When Ga on Al's site next to a vacancy of Al in alpha-Al2O3 (R-3c) (charge -1, spin 1, about C1 symmetry, nucleus: O with 4 Al at 1.86 to 2.01 Å, 2.5 Å from the atom with the most spin) is calculated with r2SCAN on HSE06 geometries (remark: in a test radical the isotropic part was over 25% off the all-electron value), the isotropic hyperfine interaction with the oxygen-17 nucleus is -10.3 MHz and the electron–nuclear dipolar coupling constant T for ¹⁷O (A∥ = A_iso + 2T) is -10.2 MHz. We ran DD-PBE0 on HSE06 geometries on the W–Al complex (W_Hf–Al_Hf) in ordered Hf0.5Zr0.5O2 (Pc, No. 7) (polar orthorhombic phase, Hf and Zr in alternate (001) planes, charge -1, spin 1, about C1 symmetry, nucleus: O with 1 W at 2.09 Å, 2 Zr at 2.14 to 2.29 Å and 1 Hf at 2.25 Å, 2.09 Å from the atom with the most spin) and found that its isotropic hyperfine interaction with the oxygen-17 nucleus is 1.29 MHz, its electron–nuclear dipolar coupling constant T for ¹⁷O (A∥ = A_iso + 2T) is 1.98 MHz and its spin density integrated over the atom's Voronoi cell is 0.066 electrons. When Nb on Hf's site next to Si on Hf's site in monoclinic HfO2 (P21/c) (charge 0, spin 1/2, about C1 symmetry, nucleus: O with 1 Nb at 2.01 Å and 2 Hf at 2.15 to 2.18 Å, 2.01 Å from the atom with the most spin) is calculated with PBEsol on HSE06 geometries, the isotropic hyperfine interaction with the oxygen-17 nucleus is 3.24 MHz, the electron–nuclear dipolar coupling constant T for ¹⁷O (A∥ = A_iso + 2T) is -2.89 MHz, the ¹⁷O quadrupole coupling constant is -0.96 MHz and the spin density integrated over the atom's Voronoi cell is 0.022 electrons. We ran DD-PBE0 on HSE06 geometries on the La–Cl complex (La_Zr–Cl_O) in baddeleyite (zirconium dioxide) (charge +1, spin 1/2, on the O site with 3 Zr at a mean 2.09 Å, about C1 symmetry, nucleus: O with 4 Zr at 2.17 to 2.28 Å, 2.8 Å from the atom with the most spin) (remark: this charge is never the stable one) and found that its isotropic hyperfine interaction with the oxygen-17 nucleus is -4.96 MHz, its electron–nuclear dipolar coupling constant T for ¹⁷O (A∥ = A_iso + 2T) is -4.40 MHz, its ¹⁷O quadrupole coupling constant is -0.94 MHz and its spin density integrated over the atom's Voronoi cell is 0.024 electrons. We ran HSE06 hybrid DFT on P on Si's site next to Y on Hf's site in HfSiO4 (I41/amd) (charge +1, spin 1/2, about Cs symmetry, nucleus: O with 1 Si at 1.60 Å and 2 Hf at 2.13 to 2.29 Å, 2.67 Å from the atom with the most spin, mean of 2 alike) and found that its isotropic hyperfine interaction with the oxygen-17 nucleus is -3.06 MHz, its electron–nuclear dipolar coupling constant T for ¹⁷O (A∥ = A_iso + 2T) is -9.90 MHz, its spin density integrated over the atom's Voronoi cell is 0.055 electrons, its spin-up minus spin-down s occupation in the atom's PAW sphere is 0.001 electrons and its atomic p spin population ρp (PAW sphere) is 0.050 electrons.